wurtzite GaN, Pt incorporated on the Ga sublattice, charge state 0, 3 unpaired spins, defect concentration 1e20 cm⁻³
functional: HSE06 (partly with r2SCAN force constants) + T-matrix and Boltzmann transport
remark: the same calculation in r2SCAN missed its lab check; leaves out scattering by the defect's spin or reorientation
mode-averaged phonon-defect scattering rate at 1 THz with only the interatomic force constants (IFCs) perturbed: 0.034 ns⁻¹
mode-averaged phonon-defect scattering rate at 1.5 THz with only the interatomic force constants (IFCs) perturbed: 0.20 ns⁻¹
mode-averaged phonon-defect scattering rate at 2 THz with only the interatomic force constants (IFCs) perturbed: 0.85 ns⁻¹
mode-averaged phonon-defect scattering rate at 3 THz with only the interatomic force constants (IFCs) perturbed: 21 ns⁻¹
mode-averaged phonon-defect scattering rate at 4 THz with only the interatomic force constants (IFCs) perturbed: 88 ns⁻¹
mode-averaged phonon-defect scattering rate at 6 THz with only the interatomic force constants (IFCs) perturbed: 44 ns⁻¹

ZrO2:Ca (Pca2₁, 3.12% cation-site substitution, 1.56% of O sites vacant for charge balance), ε_biax = -3%, (111) film, one Zr31CaO63 SQS, monodomain, axes: 1 long, 3 along P (P = 0 in fluorite)
functional: PBEsol
remark: not checked against measurements
stiffness tensor element c11: 400 GPa
stiffness tensor element c22: 376 GPa
stiffness tensor element c33: 353 GPa
stiffness tensor element c23: 126 GPa
stiffness tensor element c13: 143 GPa
stiffness tensor element c12: 178 GPa